DFT (r2SCAN) predicts that an Al vacancy defect (VAl) in w-aluminium nitride (lowest-energy configuration for each charge state) (remark: not checked against measurements) has a defect relaxation volume in charge state -3 at EF = E_VBM of 6.6 Å^3, a trace of the relaxation volume tensor for q = -3, EF at the CBM of -13.6 Å^3, a dE_f/dε_∥ ((001) biaxial strain, tension positive, charge state -3, EF = E_VBM) of -515 meV/% and a formation energy change per unit tensile strain under [100] uniaxial stress, q = -3, EF at the valence band maximum of -184 meV/%.